DFT results

At the r2SCAN + T-matrix level, Sb incorporated on the Ga sublattice (SbGa) in indium gallium zinc oxide (ZnInGaO4) (R3m, no. 160) (ordered structure, neutral charge state) (remark: not checked against measurements; the real, disordered material conducts heat much less well; rough, as an atom is too loosely held to be harmonic) shows a resonance frequency for phonon scattering of 0.94 THz.